DFT results

According to r2SCAN-D4//ωB97X-D3(BJ), the gas-phase dissociative electron attachment e⁻ + GaBr3(PMe3) → GaBr2(PMe3) + Br⁻ (remark: not checked against measurements) has a thermochemical threshold energy at 0 K of 0.48 eV.

According to PBE0-D3(BJ)//ωB97X-D3(BJ), gas-phase dissociative attachment (e + CH2FCN → CN⁻ + CH2F) (parent molecule: fluoroacetonitrile) (remark: not checked against measurements) has a thermochemical threshold energy at 0 K of 1.16 eV.